Simulation summary

Within r2SCAN, Y2Pd4InSn3 (P-4m2) is found to have a maximum ρλ over the transport axes of 16.4 ×10⁻¹⁶ Ω m².

Within r²SCAN+U, TlMnO3 (C2/c) is found to have a me* of 0.43 m_0.

C22H32CuF2N4O6 (P-1) was studied in r²SCAN+rVV10, where its number of 2p electrons per carbon atom in filled states equals 2.7, its carbon 2p band centre (filled states only, valence band top at zero) equals -5.93 eV, its number of 2p electrons per oxygen atom in filled states equals 4.8, its oxygen 2p band centre (filled states only, valence band top at zero) equals -3.97 eV, its number of 2p electrons per fluorine atom in filled states equals 5.3 and its fluorine 2p band centre (filled states only, valence band top at zero) equals -6.85 eV.

Within HSE06, RbKHgF6 (P3m1) is found to have a calculated Eg^dir of 2.51 eV and a calculated band gap with SOC of 2.39 eV.